Computed values

Within DFT-r2SCAN, Ca on Ga's site next to F on N's site in wurtzite GaN in P63mc (charge -1, atom: Ca with 1 F at 2.14 Å and 3 N at 2.21 to 2.26 Å, part of the defect) is found to have a Bader charge of Ca (ground state) of 1.44 e.